Calculated properties

DFT (r2SCAN) run on interstitial H near the interface of SiO2 on 4H-SiC(1-100), 2.9 Å into the 4H-SiC from interface 1, bonded to 1 C + 1 Si at charge +1, bonded to 3 Si at charge -1 (remark: one site in one model; a metastable level in HSE06; the same calculation in HSE06 missed its lab check) finished: ε(+1/0) − E_VBM, 4H-SiC = 2.00 eV